Computed values

According to r2SCAN, an O atom (bonded to 2 In, 1 Ga and 1 Zn; 3.30 Å from the defect) at an O vacancy (charge +2; the missing O was bonded to 2 Ga and 1 Zn; nearest metals Ga at 2.3 Å, Zn at 2.4 Å, Ga at 2.4 Å, Ga at 3.1 Å and In at 3.5 Å) in amorphous-phase InGaZnO4 (remark: such values missed their lab check; a learned potential made the glass; the sign means little, as η is near 1) has a quadrupole coupling C_Q of ¹⁷O of 1.73 MHz and a field-gradient asymmetry η of 0.97.